First-principles data

At the LAK on r2SCAN geometries level, an O atom (bonded to 3 Ga; 3.50 Å from the defect) at interstitial H (charge -1; as a hydroxyl; nearest metals Ga at 2.5 Å, Ga at 2.6 Å, In at 2.8 Å, In at 3.0 Å and In at 3.1 Å) in amorphous In-Ga-O with In:Ga = 1:2 (remark: such values missed their lab check; a learned potential made the glass; metals trap two of the electrons, and in HSE06 such forms are almost never as stable as charge +1; includes a lasting rearrangement of the glass) shows a nuclear quadrupole coupling constant C_Q of ¹⁷O of 5.36 MHz.

At the r2SCAN with semicore states level, an O atom (bonded to 4 Zn at 1.96 to 2.09 Å) in amorphous Ga-Zn-O with Ga:Zn = 1:5 (melt-quench model no. 7, without defects) (remark: such values missed their lab check; a learned potential made the glass) shows a nuclear quadrupole coupling constant C_Q of ¹⁷O of -1.62 MHz.

According to HSE06 on r2SCAN geometries, an O atom (bonded to 4 In; 3.61 Å from the defect) at an O vacancy (charge 0; the missing O was bonded to 3 In and 1 Ga; nearest metals In at 1.7 Å, In at 2.0 Å, Ga at 2.4 Å, In at 2.7 Å and In at 3.6 Å) in amorphous In-Ga-O with In:Ga = 3:1 (remark: such values missed their lab check; a learned potential made the glass) has a nuclear quadrupole coupling constant C_Q of ¹⁷O of 1.13 MHz.

According to HSE06 on r2SCAN geometries, an O atom (bonded to 2 In, 1 Ga and 1 Zn; to 1 In, 1 Ga and 1 Zn without the defect; 2.50 Å from the defect) at interstitial H (charge -1; as H on metal; nearest metals Ga at 1.8 Å, In at 1.9 Å, Zn at 3.0 Å, In at 3.4 Å and In at 3.4 Å) in amorphous indium gallium zinc oxide with an atomic ratio of In:Ga:Zn = 3:1:1 (remark: such values missed their lab check; a learned potential made the glass; usually not the lowest form at this charge; the sign means little, as η is near 1) has a nuclear quadrupole coupling constant C_Q of ¹⁷O of 2.90 MHz.

According to r²SCAN, an O atom (bonded to 2 Ga and 2 Zn; to 2 Ga and 1 Zn without the defect; 3.75 Å from the defect) at interstitial H (charge -1; as H on metal; nearest metals Ga at 1.5 Å, Zn at 2.1 Å, Ga at 2.7 Å, Zn at 2.9 Å and Ga at 3.1 Å) in amorphous Ga-Zn oxide (Ga:Zn = 1:1) (remark: such values missed their lab check; a learned potential made the glass; usually not the lowest form at this charge; includes a lasting rearrangement of the glass) has a nuclear quadrupole coupling constant C_Q of ¹⁷O of 3.03 MHz and an asymmetry parameter of the nuclear quadrupole interaction of 0.24.

At the HSE06 on r2SCAN geometries level, an O atom (bonded to 2 In and 1 Ga; 2.55 Å from the defect) at an O vacancy holding one H (charge +1; as H on metal; the missing O was bonded to 1 In, 1 Ga and 1 Zn; nearest metals Ga at 1.8 Å, Zn at 2.0 Å, In at 2.2 Å, In at 3.3 Å and In at 3.7 Å) in amorphous indium gallium zinc oxide with an atomic ratio of In:Ga:Zn = 10:1:1 (remark: such values missed their lab check; a learned potential made the glass; the structure isn't a minimum in HSE06) shows a nuclear quadrupole coupling constant C_Q of ¹⁷O of 5.01 MHz.

At the r2SCAN with semicore states level, an O atom (bonded to 2 Ga and 1 Zn at 1.83 to 2.07 Å) in amorphous Ga-Zn-O with Ga:Zn = 5:1 (melt-quench model no. 3, without defects) (remark: such values missed their lab check; a learned potential made the glass) shows a nuclear quadrupole coupling constant C_Q of ¹⁷O of 4.75 MHz.

According to HSE06 on r2SCAN geometries, an O atom (of a hydroxyl; neighbours Ga at 2.00 Å (which has 5 O), Zn at 2.00 Å (4 O), Zn at 2.12 Å (4 O); H at 0.981 Å; 0.98 Å from the defect) at interstitial H (charge -1; as a hydroxyl; nearest metals Zn at 2.4 Å, Ga at 2.5 Å, Zn at 2.6 Å, Ga at 2.6 Å and In at 3.1 Å) in amorphous In-Ga-Zn oxide (In:Ga:Zn = 1:4:1) (remark: such values missed their lab check; a learned potential made the glass; metals trap two of the electrons, and in HSE06 such forms are almost never as stable as charge +1; includes a lasting rearrangement of the glass) has a nuclear quadrupole coupling constant C_Q of ¹⁷O of -4.52 MHz and an asymmetry parameter of the nuclear quadrupole interaction of 0.55.

At the HSE06 on r2SCAN geometries level, an O atom (bonded to 1 Ga and 2 Zn; 3.14 Å from the defect) at interstitial H (charge -1; as H on metal; nearest metals Zn at 1.6 Å, Zn at 1.8 Å, Zn at 2.9 Å, In at 3.3 Å and Ga at 3.5 Å) in amorphous indium gallium zinc oxide with an atomic ratio of In:Ga:Zn = 1:2:1 (remark: such values missed their lab check; a learned potential made the glass; usually not the lowest form at this charge; includes a lasting rearrangement of the glass) shows a nuclear quadrupole coupling constant C_Q of ¹⁷O of 4.26 MHz.

At the LAK on r2SCAN geometries level, an O atom (bonded to 3 In and 1 Zn; 3.99 Å from the defect) at an O vacancy (charge 0; the missing O was bonded to 3 In; nearest metals In at 1.8 Å, In at 1.9 Å, In at 2.2 Å, Zn at 3.4 Å and Zn at 3.5 Å) in amorphous In-Zn-O with In:Zn = 5:1 (remark: such values missed their lab check; a learned potential made the glass; it may ionize in a larger cell; includes a lasting rearrangement of the glass; the sign means little, as η is near 1) shows a nuclear quadrupole coupling constant C_Q of ¹⁷O of -2.57 MHz.

At the r²SCAN level, an O atom (bonded to 4 Zn; 3.35 Å from the defect) at an O vacancy (charge 0; the missing O was bonded to 1 In and 2 Zn; nearest metals Zn at 1.4 Å, Zn at 1.7 Å, In at 1.9 Å, Zn at 3.4 Å and Zn at 3.5 Å) in amorphous In-Zn-O with In:Zn = 1:1 (remark: such values missed their lab check; a learned potential made the glass) shows a nuclear quadrupole coupling constant C_Q of ¹⁷O of 2.99 MHz and an asymmetry parameter of the nuclear quadrupole interaction of 0.80.

According to r2SCAN with semicore states, an O atom (bonded to 3 In and 1 Ga at 1.87 to 2.32 Å) in amorphous indium gallium zinc oxide with an atomic ratio of In:Ga:Zn = 3:2:1 (melt-quench model no. 7, without defects) (remark: such values missed their lab check; a learned potential made the glass) has a nuclear quadrupole coupling constant C_Q of ¹⁷O of 4.35 MHz.

According to LAK on r2SCAN geometries, an O atom (bonded to 1 In, 1 Ga and 2 Zn; 3.57 Å from the defect) at an O vacancy (charge +2; the missing O was bonded to 2 In and 2 Zn; nearest metals Zn at 2.3 Å, In at 2.3 Å, In at 2.4 Å, Zn at 2.9 Å and Zn at 3.2 Å) in amorphous In-Ga-Zn oxide (In:Ga:Zn = 1:1:2) (remark: such values missed their lab check; a learned potential made the glass; includes a lasting rearrangement of the glass) has a nuclear quadrupole coupling constant C_Q of ¹⁷O of 4.00 MHz.

At the r2SCAN with semicore states level, an O atom (bonded to 1 In and 2 Ga at 1.84 to 2.09 Å) in amorphous In-Ga-O with In:Ga = 2:1 (melt-quench model no. 4, without defects) (remark: such values missed their lab check; a learned potential made the glass) shows a nuclear quadrupole coupling constant C_Q of ¹⁷O of 4.57 MHz.

At the HSE06 on r2SCAN geometries level, an O atom (bonded to 1 In and 2 Ga; 2.90 Å from the defect) at an O vacancy holding one H (charge +1; as H on metal; the missing O was bonded to 1 In and 2 Ga; nearest metals Ga at 1.8 Å, In at 2.3 Å, Ga at 3.0 Å, Ga at 3.6 Å and Ga at 3.7 Å) in amorphous In-Ga-O with In:Ga = 1:5 (remark: such values missed their lab check; a learned potential made the glass; includes a lasting rearrangement of the glass; the sign means little, as η is near 1) shows a nuclear quadrupole coupling constant C_Q of ¹⁷O of -4.94 MHz.

At the HSE06 on r2SCAN geometries level, an O atom (bonded to 1 In and 2 Ga; 3.70 Å from the defect) at an O vacancy with one H 2.6 Å away (charge -1; as H on metal; the missing O was bonded to 2 In and 1 Ga; the metals nearest to the vacant site are Ga at 1.6 Å, In at 1.9 Å, In at 2.0 Å, Ga at 3.6 Å and In at 3.7 Å) in amorphous In-Ga oxide (In:Ga = 1:1) (remark: such values missed their lab check; a learned potential made the glass; metals trap two of the electrons, and in HSE06 such forms are almost never as stable as charge +1) shows a nuclear quadrupole coupling constant C_Q of ¹⁷O of 7.07 MHz.

At the HSE06 on r2SCAN geometries level, an O atom (bonded to 4 Zn; to 1 In and 4 Zn without the defect; 3.51 Å from the defect) at interstitial H (charge -1; as a hydroxyl; nearest metals Zn at 2.3 Å, Zn at 2.4 Å, Ga at 2.6 Å, Zn at 2.6 Å and In at 3.0 Å) in amorphous indium gallium zinc oxide with an atomic ratio of In:Ga:Zn = 1:3:6 (remark: such values missed their lab check; a learned potential made the glass; metals trap two of the electrons, and in HSE06 such forms are almost never as stable as charge +1; includes a lasting rearrangement of the glass; the sign means little, as η is near 1) shows a nuclear quadrupole coupling constant C_Q of ¹⁷O of -1.21 MHz.

At the HSE06 on r2SCAN geometries level, an O atom (bonded to 3 In and 1 Ga; 3.21 Å from the defect) at an O vacancy holding one H (charge -1; as H on metal; the missing O was bonded to 1 In and 2 Zn; nearest metals Zn at 1.8 Å, In at 1.9 Å, Zn at 1.9 Å, In at 3.1 Å and Ga at 3.5 Å) in amorphous indium gallium zinc oxide with an atomic ratio of In:Ga:Zn = 3:1:2 (remark: such values missed their lab check; a learned potential made the glass; it may ionize in a larger cell; metals trap two of the electrons, and in HSE06 such forms are almost never as stable as charge +1) shows a nuclear quadrupole coupling constant C_Q of ¹⁷O of -3.07 MHz.

At the HSE06 on r2SCAN geometries level, an O atom (bonded to 1 Ga and 3 Zn; to 2 Ga and 3 Zn without the defect; 2.43 Å from the defect) at an O vacancy holding two H (charge 0; as two H on metals; the missing O was bonded to 2 Ga and 2 Zn; nearest metals Zn at 1.7 Å, Ga at 2.0 Å, Ga at 2.2 Å, Zn at 2.4 Å and Zn at 3.5 Å) in amorphous Ga-Zn-O with Ga:Zn = 2:1 (remark: such values missed their lab check; a learned potential made the glass) shows a nuclear quadrupole coupling constant C_Q of ¹⁷O of -2.57 MHz.

According to r2SCAN with semicore states, an O atom (bonded to 2 In and 2 Zn at 1.97 to 2.19 Å) in amorphous indium gallium zinc oxide with an atomic ratio of In:Ga:Zn = 2:1:3 (melt-quench model no. 6, without defects) (remark: such values missed their lab check; a learned potential made the glass) has a nuclear quadrupole coupling constant C_Q of ¹⁷O of 3.72 MHz.

At the LAK on r2SCAN geometries level, an O atom (of a hydroxyl; neighbours Zn at 1.97 Å (which has 4 O), Zn at 2.07 Å (4 O), In at 2.27 Å (5 O); H at 0.969 Å; 0.97 Å from the defect) at interstitial H (charge +1; as a hydroxyl; nearest metals Zn at 2.4 Å, Zn at 2.5 Å, Zn at 2.7 Å, In at 2.8 Å and Zn at 3.0 Å) in amorphous In-Zn oxide (In:Zn = 1:3) (remark: such values missed their lab check; a learned potential made the glass) shows a nuclear quadrupole coupling constant C_Q of ¹⁷O of -7.00 MHz and an asymmetry parameter of the nuclear quadrupole interaction of 0.17.

At the r²SCAN level, an O atom (bonded to 3 In and 1 Ga; 2.93 Å from the defect) at an O vacancy with one H 4.0 Å away (charge -1; as H on metal; the missing O was bonded to 2 In and 1 Ga; the metals nearest to the vacant site are Zn at 1.7 Å, In at 2.0 Å, In at 2.5 Å, Zn at 3.0 Å and Ga at 3.5 Å) in a-InGaZnO4 obtained at a quenching rate of 270 K ps⁻¹ (remark: such values missed their lab check; a learned potential made the glass; it may ionize in a larger cell; metals trap two of the electrons, and in HSE06 such forms are almost never as stable as charge +1) shows a nuclear quadrupole coupling constant C_Q of ¹⁷O of -1.55 MHz and an asymmetry parameter of the nuclear quadrupole interaction of 0.76.

According to r²SCAN, an O atom (neighbours Ga at 1.94 Å (which has 3 O), Zn at 1.99 Å (4 O), In at 2.12 Å (5 O), In at 2.38 Å (4 O); 2.15 Å from the defect) at an O vacancy holding one H (charge -1; as H on metal; the missing O was bonded to 2 In and 1 Ga; nearest metals In at 1.6 Å, Ga at 2.4 Å, In at 2.4 Å, Ga at 2.8 Å and Zn at 3.1 Å) in amorphous In-Ga-Zn oxide (In:Ga:Zn = 2:3:1) (remark: such values missed their lab check; a learned potential made the glass; metals trap two of the electrons, and in HSE06 such forms are almost never as stable as charge +1) has a nuclear quadrupole coupling constant C_Q of ¹⁷O of -2.55 MHz and an asymmetry parameter of the nuclear quadrupole interaction of 0.35.

According to r²SCAN, an O atom (bonded to 4 In; 3.32 Å from the defect) at interstitial H (charge +1; as a hydroxyl; nearest metals In at 2.6 Å, In at 2.6 Å, In at 2.6 Å, In at 2.7 Å and In at 2.8 Å) in non-crystalline In2O3 (remark: such values missed their lab check; a learned potential made the glass) has a nuclear quadrupole coupling constant C_Q of ¹⁷O of 1.90 MHz and an asymmetry parameter of the nuclear quadrupole interaction of 0.62.

According to LAK on r2SCAN geometries, an O atom (bonded to 1 In and 2 Zn; 3.13 Å from the defect) at an O vacancy holding one H (charge -1; as H on metal; the missing O was bonded to 2 In, 1 Ga and 1 Zn; nearest metals In at 1.7 Å, Ga at 1.8 Å, Zn at 2.3 Å, In at 2.5 Å and Zn at 3.8 Å) in amorphous In-Ga-Zn oxide (In:Ga:Zn = 4:1:1) (remark: such values missed their lab check; a learned potential made the glass; metals trap two of the electrons, and in HSE06 such forms are almost never as stable as charge +1) has a nuclear quadrupole coupling constant C_Q of ¹⁷O of 4.71 MHz.

At the r2SCAN with semicore states level, an O atom (bonded to 4 In at 2.10 to 2.35 Å) in amorphous In-Zn-O with In:Zn = 2:1 (melt-quench model no. 6, without defects) (remark: such values missed their lab check; a learned potential made the glass) shows a nuclear quadrupole coupling constant C_Q of ¹⁷O of 3.16 MHz.